1. Ba₂Ir₂As₂N (space group P-1): r2SCAN quadrupole coupling size (Ir) 89.6 MHz, highest NQR line (Ir) 46.0 MHz
2. Ruddlesden–Popper Nd₂Ti₂O₅S₂: HSE06 undoped Seebeck coefficient with scattering by density of states (900 K) -57 μV/K
3. Lu3ScO6 (space group R-3), holes: HSE06 + spin-orbit coupling Seebeck coefficient at 600 K (doping 1e+18 per cm³) 818 μV/K, Seebeck coefficient at 600 K (doping 1e+19 per cm³) 620 μV/K, Seebeck coefficient at 600 K (doping 1e+20 per cm³) 422 μV/K, Seebeck coefficient at 600 K (doping 1e+21 per cm³) 228 μV/K
4. LaCoCuGa₂ (space group P4/nmm): r²SCAN + spin-orbit coupling magnetic anisotropy constant -0.19 MJ/m³, magnetic anisotropy energy -0.10 meV per magnetic atom
5. K₃BiF₇ (space group Cm): r2SCAN hole mass (at 16° from the normal to the bc plane) 14 m_e, hole mass (at 16° from c) 21 m_e, hole mass (along b) 26 m_e
6. NiPt (space group Pmmm): r²SCAN + spin-orbit coupling magnetic anisotropy constant 2.36 MJ/m³, magnetic anisotropy energy 0.39 meV per magnetic atom, magnetic anisotropy field 11 T, magnetic hardness parameter 3.16, bound on the energy product 59 kJ/m³
7. YbMgNi₄ (space group F-43m): r2SCAN plasma frequency 3.16 eV, rms Fermi velocity 1.94 ×10⁵ m/s, resistivity times mean free path 13.9 ×10⁻¹⁶ Ω m², spin polarisation of current 29 %
8. ilmenite-type TiSnO₃, interstitial H: DD-RSH-CAM transition level below conduction band (+1/0) 0.87 eV, transition level below conduction band (0/-1) 0.50 eV
9. Zn₂Ge₂AsP₃ (space group C2): r2SCAN hole polaron mass 0.36 m_e
10. CdZn₂O₃ (space group Cc): r2SCAN rms displacement at 298 K (Cd, a) 0.106 Å, rms displacement at 298 K (Cd, b) 0.102 Å, rms displacement at 298 K (Cd, c) 0.110 Å, rms displacement at 298 K (Zn, a) 0.094 Å, rms displacement at 298 K (Zn, b) 0.092 Å, rms displacement at 298 K (Zn, c) 0.094 Å
11. Hg₂CrPaO₆ (space group R-3): r²SCAN+U field gradient Vzz (Hg) 39.9 ×10²¹ V/m², field gradient's asymmetry (Hg) 0.00, quadrupole coupling size (Hg) 374 MHz, highest NQR line (Hg) 187 MHz
12. NiS(11-20)/SiC(110) [F-43m]: r²SCAN+rVV10 shortest distance across 1.87 Å, interface dipole 0.37 eV
13. Ca4Al6O13 (space group I-43m), at 300 K: r2SCAN lattice thermal conductivity 6.8 W/(m K), lattice thermal conductivity in 100 nm grains 4.0 W/(m K), lattice thermal diffusivity 3.5 mm²/s
14. RuHCl₆ (space group C2/m): r²SCAN + spin-orbit coupling orbital moments (spins along [1 0 −0.97], Ru) 0.025 μB, orbital moments (spins along [0.95 0 1], Ru) 0.012 μB
15. AuOF (space group R-3), F-on-O antisite defect, in equilibrium with the phases into which the crystal would decompose: r²SCAN with HSE06 band edges formation energy with Fermi level at valence band top (charge +1) -0.45 eV
16. RbUS2 (space group R-3m): r²SCAN+rVV10 band centre from the Fermi level (filled shells, S 3p) -3.89 eV